First-principles data

## 3C-silicon carbide, Si-on-C antisite defect, 3C phase, +1 charge state, spin-1/2 state, near-Cs symmetry
r2SCAN on HSE06 geometries results
total spin-up minus spin-down population of the C atoms: 0.57 electrons
total spin-up minus spin-down population of the Si atoms: 0.43 electrons